## wurtzite ZnS (P63mc), at 4 GPa
DFT-r2SCAN results
unit-cell parameter a: 3.745 Å
c: 6.157 Å
volumetric mass density: 4.327 g cm⁻³
mean NN distance: 2.298 Å
shortest S–neighbor distance in the first coordination shell: 2.298 Å
first-shell S bond distance (max.): 2.299 Å
experimental value: ZnS (hexagonal, P63mc) at ambient pressure: a = 3.823, c = 6.261 Å (299 K); ZnS (wurtzite 2H, P63mc) at ambient pressure: density = 4.09 g/cm³ (X-ray density)

## rhombohedral InPd (R-3m, rhombohedral)
DFT-PBEsol results
volume: 17.1 Å3/atom